Calculated properties

Task: estimate the HSE06 ΔSCF on r²SCAN geometries result for the C_O defect in sapphire (alumina) (charge -2, atom: Al with 3 O at 1.79 to 1.85 Å and 1 C at 1.98 Å, part of the defect) (remark: such values missed their lab check, which had only other elements).
Answer: Al 2p core-level binding energy shift from the defect-free crystal -1.49 eV